Calculated properties

## h-BN [P6_3/mmc], defect pair of carbon on the boron site and a nitrogen-site vacancy (C_B–V_N), at the measured lattice, charge +1, spin 1/2, about C2v symmetry, nucleus: B with 3 N at 1.44 to 1.45 Å, 5.16 Å from the atom with the most spin, mean of 2 alike
r2SCAN on HSE06 geometries results
¹¹B quadrupolar coupling constant CQ: 3.76 MHz
atomic spin population (Voronoi partitioning): 0.007 electrons

## zinc-blende GaAs [F-43m], defect pair of boron on the gallium site and a gallium-on-arsenic antisite defect (B_Ga–Ga_As), charge -1, spin 1/2, about Cs symmetry, nucleus: B with 1 Ga at 2.12 Å and 3 As at 2.15 Å, part of the defect, 2.12 Å from the atom with the most spin
hybrid DFT (HSE06) results
¹¹B quadrupolar coupling constant CQ: -1.29 MHz
η_EFG: 0.05
atomic spin population (Voronoi partitioning): -0.003 electrons
integrated s spin density inside the atomic PAW sphere: -0.002 electrons
l = 1 component of the spin population in the atom's PAW sphere: -0.005 electrons